Calculated properties

Li2S (Immm), neutral S interstitial, under +3.6% of biaxial strain in the (110) plane, 24-atom cell, Li-rich by DFT-PBE → defect formation enthalpy ΔHf 5.55 eV
WGeSi (I4mm), neutral H interstitial, vs. pure elements, 27 atoms/cell by DFT-PBEsol → defect formation enthalpy ΔHf 1.12 eV
WNbSe4 (P-6m2), neutral Cu interstitial, -2.4% biaxial (0001) strain, 24-atom supercell, elemental reference states by PBE+D3(BJ) → defect formation enthalpy ΔHf 0.57 eV
Sr3P4 (P1), neutral P vacancy (8-fold site), 28-atom cell, P-rich by DFT-r2SCAN → defect formation enthalpy ΔHf 1.85 eV
ScBC (P63/mmc), neutral B vacancy, 24-atom cell, from the pure elements by SevenNet-0 (machine-learned potential) → defect formation enthalpy ΔHf 1.24 eV
ordered MoS1.5Se0.5 (Pm), neutral Mo vacancy (next to 4 S and 2 Se), vs. pure elements, 36 atoms/cell by PET-OMAD-S+D3(BJ) (machine-learned potential) → defect formation enthalpy ΔHf 5.66 eV
Sc4InN5 (R-3m), neutral N vacancy (site 2 of 3), 30-atom cell, from the pure elements by PET-OMat-S (machine-learned potential) → defect formation enthalpy ΔHf 3.63 eV
Hf2Ge (I4/mcm), neutral Hf vacancy, supercell size: 24 atoms, chemical potential limit: Ge-rich by PET-MAD-S 1.6 (machine-learned potential) → defect formation enthalpy ΔHf 2.17 eV
ordered Al0.5Ga0.5As (Cm), neutral As vacancy (site 1 of 4), vs. pure elements, 36 atoms/cell by DFT-r2SCAN (remark: doubtful: it includes the strain energy of another functional's geometry) → defect formation enthalpy ΔHf 3.89 eV
SnGa2Ag9 (P-3), neutral Sn antisite on the Ga site, vs. pure elements, 36 atoms/cell by DFT-PBEsol → defect formation enthalpy ΔHf 0.04 eV
hexagonal cadmium selenide, neutral Cd vacancy, supercell size: 36 atoms, chemical potential limit: Cd-rich by PBE+D3(BJ) (remark: doubtful: it includes the strain energy of another functional's geometry) → defect formation enthalpy ΔHf 3.10 eV
TiHf2CN2 (P3m1), neutral Hf vacancy (next to 6 N), vs. pure elements, 24 atoms/cell by PET-MAD-S 1.6 (machine-learned potential) → defect formation enthalpy ΔHf 3.16 eV